First-principles data

HfW2C3 in P-3m1, on the lattice of HfNb2C3
functional: LAK
computed Eg: 0.00 eV

chalcopyrite zinc tin nitride, pressurized to 7.5 GPa
functional: ωB97X
computed Eg: 6.14 eV